Formula  Case  Theory  Remark  N 1s binding energy shift with respect to the pristine bulk [eV]
gallium nitride GaN  beryllium–fluorine defect pair (Be_Ga–F_N), charge -1, atom: N with 1 Be at 1.75 Å and 3 Ga at 1.91 to 1.95 Å, 1.8 Å from the defect  HSE06 ΔSCF on r²SCAN geometries  such values missed their lab check  -0.82